An O-on-C substitution in 4H-carborundum (global-minimum configuration found for each charge state) was studied in DD-r2SCAN (remark: not checked against measurements), where its algebraically smallest eigenvalue of Pij, the elastic dipole tensor, in the 0 charge state (positive if the crystal expands) equals -9.0 eV, its intermediate eigenvalue of the elastic dipole tensor in charge state 0 (positive for lattice expansion) equals 3.0 eV and its highest principal component of the elastic dipole tensor, P_max (charge state 0, positive for expansion of the host) equals 17.5 eV.
Within DD-r2SCAN, interstitial Ti in baddeleyite-type hafnium dioxide (global-minimum configuration found for each charge state) (remark: the spin is unsure; not checked against measurements) is found to have a lowest principal value of the defect elastic dipole, q = +2, Fermi energy at the valence-band maximum (expansion positive) of -2.0 eV, a middle principal elastic dipole moment at charge +2, Fermi level at VBM (sign convention: positive expands the crystal) of 10.5 eV and a maximum principal elastic dipole, charge +2, EF − E_VBM = 0 (positive for expansion) of 22.0 eV.